DFT results

compound	space group	system	theory	result
MgBeSe4	P21/c	-	HSE06@PBE	computed smallest direct gap 2.156 eV
Co4CrTi	No. 216	-2.25% biaxial strain in the (001) plane	MACE-MPA-0 (machine-learned potential)	volume 12 Å³/atom